First-principles data

BeCd2SeTe2 (space group I-4m2), aluminum-on-beryllium substitution, on 1 of 5 sublattice sites; r²SCAN; lattice constant a 4.314 angstrom; lattice parameter c 18.96 angstrom; avg. dopant–NN distance (4 neighbors) 2.695 angstrom; ΔV_atom/V_atom 2.656 %
CaMnNiP2 (space group I-4m2); GGA-PBEsol; lattice constant a 3.778 angstrom; lattice parameter c 9.945 angstrom; crystal density 5.044 g/cm³; mean NN distance 2.379 angstrom; shortest interatomic distance 2.230 angstrom